First-principles data

compound	space group	case	theory	remark	defect formation energy [eV]
NaCaIrH6	F-43m	neutral V(H), 72-atom cell, from the pure elements	N12	doubtful: it includes the strain energy of another functional's geometry	1.68
Ti5NbCN5	P3m1	neutral Ti vacancy (site 5 of 5), 48-atom cell, from the pure elements	PET-MAD-S 1.6 (machine-learned potential)	-	2.75
NbCo	P63/mmc	neutral V(Nb) (6-fold site), 36-atom cell, Nb-rich	HSE06	doubtful: it includes the strain energy of another functional's geometry	3.19
CdHgSSe	Pmn21	neutral V(S), 32-atom cell, from the pure elements	r²SCAN	-	1.71
TiNbAl6	C2/m	neutral V(Al) (next to 8 Al, 2 Nb and 2 Ti), 24-atom cell, from the pure elements	PBEsol	-	2.54
La7RuPt4	Cm	neutral V(La) (site 1 of 7), 36-atom cell, from the pure elements	r²SCAN	-	2.35
In2Al3P5	Cm	neutral V(Al) (site 2 of 3), 30-atom cell, from the pure elements	LDA	doubtful: it includes the strain energy of another functional's geometry	5.19
La2Au3Cu	Pmm2	neutral V(Cu), 24-atom cell, from the pure elements	r²SCAN	-	0.48